Calculated properties

Compound, Symmetry, Theory, Electron effective mass m* [m_e]
Li6Br2ICl3, P1, PBEsol, 0.44